First-principles data

| Formula | Symmetry | System | Theory | Remark | ΔE<sub>f</sub> [eV] |
|---|---|---|---|---|---|
| wurtzite AlN | P63mc | neutral N vacancy, 36-atom cell, Al-rich | SevenNet-0+D3(BJ) (machine-learned potential) | - | 2.98 |
| W<sub>3</sub>Nb<sub>2</sub> | I4/mmm | neutral tungsten vacancy defect (VW) (next to 4 Nb and 4 W), W-rich case, periodic cell with 25 atoms | DFT (LDA) | doubtful: it includes the strain energy of another functional's geometry | 3.99 |
| AlGa<sub>3</sub>In<sub>2</sub>As<sub>6</sub> | Pm | neutral indium vacancy defect (VIn) (site 1 of 2), 24-atom host supercell, chemical potentials taken from the elemental phases | SCAN | doubtful: it includes the strain energy of another functional's geometry | 3.42 |
| AlGa<sub>2</sub>N<sub>3</sub> | I-4m2 | neutral gallium vacancy defect (VGa), 30-atom host supercell, chemical potentials taken from the elemental phases | SevenNet-0+D3(BJ) (machine-learned potential) | - | 7.97 |
| ordered Ge<sub>2.5</sub>Sn<sub>0.5</sub>N<sub>4</sub> | Pm | neutral nitrogen vacancy defect (VN) (site 5 of 8), 28-atom host supercell, chemical potentials taken from the elemental phases | DFT (r2SCAN) | - | 1.35 |
| Sb2SSeTe | - | neutral Se vacancy in a sheet, 35-atom cell, from the pure elements | DFT (PBE) | doubtful: it includes the strain energy of another functional's geometry | 1.65 |
| ordered Hf<sub>0.75</sub>Zr<sub>0.25</sub>O<sub>2</sub> | Amm2 | neutral hafnium vacancy defect (VHf) (site 2 of 2), 24-atom host supercell, chemical potentials taken from the elemental phases | DFT (PBE) | doubtful | 16.05 |
| SnGe<sub>2</sub>Si<sub>3</sub>N<sub>8</sub> | Pm | neutral germanium vacancy defect (VGe) (site 2 of 2), 28-atom host supercell, chemical potentials taken from the elemental phases | DFT (r2SCAN) | doubtful: it includes the strain energy of another functional's geometry | 8.58 |
| ordered Ta<sub>1.5</sub>Nb<sub>0.5</sub>O<sub>5</sub> | Pm | neutral oxygen vacancy defect (VO) (site 2 of 10), 28-atom host supercell, chemical potentials taken from the elemental phases | DFT (PBEsol) | doubtful: it includes the strain energy of another functional's geometry | 5.55 |
| ordered InGa$_{0.5}$Al$_{0.5}$O$_{3}$ | P-6m2, hexagonal | neutral Va$_\text{O}$ defect (next to 3 Al), pure-element reservoirs, 30-atom supercell | DFT (PBEsol) | - | 6.15 |
| ordered Sn<sub>0.25</sub>Si<sub>0.75</sub>O<sub>2</sub> | Immm | neutral oxygen vacancy defect (VO) (site 2 of 3), 36-atom host supercell, chemical potentials taken from the elemental phases | TPSS | doubtful: it includes the strain energy of another functional's geometry | 3.75 |
| zirconium carbosulfide MAX phase | P6<sub>3</sub>/mmc | neutral zirconium vacancy defect (VZr), 32-atom host supercell, chemical potentials taken from the elemental phases | DFT (PBE) | - | 4.60 |
| Zr<sub>2</sub>GeSiO<sub>8</sub> | I-4 | neutral oxygen vacancy defect (VO) (next to 1 Ge), 24-atom host supercell, chemical potentials taken from the elemental phases | DFT (PBE) | - | 3.59 |
| CoNiCuAl | I-4m2 | neutral Co-on-Al antisite, 32-atom cell, from the pure elements | PET-OMat-S (machine-learned potential) | - | 1.25 |
| antimony telluride (Sb<sub>2</sub>Te<sub>3</sub>) | R-3m | neutral hydrogen at an interstitial site (H<sub>i</sub>), Sb-rich case, periodic cell with 35 atoms | PBE+D3(BJ) | - | 1.06 |
| ordered Hg<sub>0.25</sub>Zn<sub>0.75</sub>S | P-4m2 | neutral zinc vacancy defect (VZn) (site 1 of 2), 32-atom supercell, +1.2% in-plane biaxial strain, (001)-oriented in the ordered crystal's frame, pure-element reservoirs | DFT (PBEsol) | - | 3.80 |
| GeSi<sub>4</sub>C<sub>4</sub>Sn | P3m1 | neutral carbon vacancy defect (VC) (site 3 of 4), 30-atom host supercell, chemical potentials taken from the elemental phases | PET-OMat-S (machine-learned potential) | - | 3.30 |
| ZnHg<sub>3</sub>Se<sub>2</sub>Te<sub>2</sub> | P1 | neutral zinc vacancy defect (VZn), 32-atom host supercell, chemical potentials taken from the elemental phases | PET-OMat-S (machine-learned potential) | - | 1.76 |
| CuCaO<sub>2</sub> | P4/mmm | neutral copper vacancy defect (VCu), 32-atom host supercell, chemical potentials taken from the elemental phases | DFT (r2SCAN) | doubtful | 1.47 |
| Al<sub>3</sub>In<sub>2</sub>AsSb<sub>4</sub> | Cm | neutral antimony vacancy defect (VSb) (site 2 of 4), 30-atom host supercell, chemical potentials taken from the elemental phases | PBEsol+D3 | doubtful: it includes the strain energy of another functional's geometry | 3.35 |
| NbTaLi<sub>2</sub>O<sub>6</sub> | R3 | neutral lithium vacancy defect (VLi) (site 2 of 2), 40-atom host supercell, chemical potentials taken from the elemental phases | DFT (PBEsol) | - | 5.16 |
| KCsTeCl<sub>6</sub> | F-43m | neutral cesium vacancy defect (VCs), 36-atom host supercell, chemical potentials taken from the elemental phases | DFT (PBE) | - | 4.72 |
| Cu<sub>2</sub>H | C2/m | neutral boron at an interstitial site (B<sub>i</sub>), H-rich case, periodic cell with 36 atoms | DFT (LDA) | doubtful: it includes the strain energy of another functional's geometry | 1.73 |
| Al<sub>8</sub>C<sub>3</sub>N<sub>4</sub> | R-3m | neutral nitrogen vacancy defect (VN) (site 2 of 2), 45-atom host supercell, chemical potentials taken from the elemental phases | DFT (PBEsol) | - | 4.31 |